First-principles data

When the (001) surface of AlPO4 (space group P21) (9.0 Å film) is calculated with PBE0@PBE, the theoretical smallest direct gap is 6.522 eV.

We ran PET-MAD-S 1.6 (machine-learned potential) on a (11-20) slab of palladium platinum fluoride PdPtF6 (space group No. 148) (7.9 Å slab) and found that its surface energy is 0.7 J/m2.

When the (11-20) surface of Ga2PSb (space group P3m1) (4.1 Å film) is calculated with PBEsol, the surface energy is 0.4 J/m2.

We ran PBEsol on the orthorhombic yttrium manganite (100) surface (5.6 Å slab) and found that its largest spin moment on one atom is 2.956 μB.

We ran LDA on a two-dimensional structure of MgP2SnS6 (space group No. 5) (1 monolayer) and found that its ionization energy is 5.8 eV.

We ran PBEsol on In8Sb3PAs4 (space group No. 160) and found that its theoretical band gap is 0.0 eV.

Measurements on MnB2 (P6/mmm) find an ordered moment of 2.6 μB (for Mn, 77 K). When manganese diboride (space group No. 191) is calculated with revTPSS, the density of states within about 0.4 eV of the Fermi level is 0.223 states/eV per atom and the largest spin moment on one atom is 2.343 μB.

When a neutral Ti monovacancy (site 1 of 3) in niobium titanium oxide NbTi3O8 (space group No. 25) (24-atom simulation cell, with respect to the elemental phases) is calculated with LAK (remark: doubtful: it includes the strain energy of another functional's geometry), the formation energy is 9.8 eV.

When the intermetallic CoCu (11-20) surface (space group No. 187) (4.9 Å slab) is calculated with PBE, the work function is 4.1 eV.

We ran LDA on γ-CuTi-type TiAg and found that its density of states within about 0.2 eV of the Fermi level is 0.501 states/eV per atom.

We ran PBEsol on a (100) slab of manganese nickel silicide Mn2NiSi (space group No. 119) (3.6 Å slab) and found that its net magnetic moment is 2.0 μB/atom.

We ran PBE on a (100) slab of lithium silver chloride Li4AgCl5 (space group No. 139) (7.5 Å slab) and found that its surface energy is 0.2 J/m2.

As measured, HgSe (F-43m) has a formation enthalpy of -10.4 kcal/mol (298 K). When zinc-blende mercury selenide is calculated with LDA (remark: doubtful: it includes the strain energy of another functional's geometry), the formation energy is -0.2 eV/atom.

We ran PET-OMAD-S (machine-learned potential) on the (101) surface of rutile GeO2 (space group P42/mnm) (7.3 Å film) and found that its surface energy is 1.6 J/m2.

When MoSi (space group P-6m2) is calculated with PBEsol, the density of states within about 0.4 eV of the Fermi level is 0.421 states/eV per atom.

When a Sb atom occupying a Sn lattice site in SnSi5C6 (space group No. 8) (on 1 of 4 sublattice sites) is calculated with PBEsol, the substitution energy is 1.0 eV.

We ran PBE on a Ba atom occupying a Cs lattice site in cesium lithium sulfate (space group No. 173) (on 1 of 4 sublattice sites) and found that its lattice constant a is 5.371 Å, its lattice constant c is 9.479 Å, its mean distance from the doped site to its 9 nearest neighbours is 3.053 Å and its change in volume per atom is -0.308 %.

When a neutral As-on-Sb antisite (site 2 of 2) in Al3As2Sb (space group No. 156) (36-atom simulation cell, with respect to the elemental phases) is calculated with PET-OMat-S (machine-learned potential), the formation energy is -0.9 eV.

We ran PBE on the intermetallic Fe5Ni (010) surface (space group No. 65) (5.9 Å slab) and found that its density of states within about 0.2 eV of the Fermi level is 0.897 states/eV per atom, its spin polarisation near the Fermi level is -45.07 % and its largest spin moment on one atom is 2.829 μB.

When the (110) surface of δ′-Ti2N (space group I41/amd) (10.2 Å film) is calculated with r2SCAN, the density of states at the Fermi level is 0.669 states/eV per atom.

We ran PBEsol on the wurtzite zinc sulfide (10-10) surface (13.1 Å slab) and found that its mean distance to the nearest neighbour is 2.279 Å, its distance between the film's outermost nuclei is 11.26 Å and its shortest distance between two atoms is 2.197 Å.

When a two-dimensional structure of hafnium tin selenide HfSnSe4 (space group No. 10) (1 monolayer) is calculated with r²SCAN+rVV10, the density of states within about 0.2 eV of the Fermi level is 0.150 states/eV per atom.

We ran PBE on the cubic lanthanum dihydride (110) surface (5.9 Å slab) (remark: doubtful: it includes the strain energy of another functional's geometry) and found that its surface energy is 0.9 J/m2.

When a S atom occupying a P lattice site in Ga4As3P (space group No. 215) (on 1 of 4 sublattice sites) is calculated with PBE (remark: doubtful: it includes the strain energy of another functional's geometry), the substitution energy is 0.4 eV.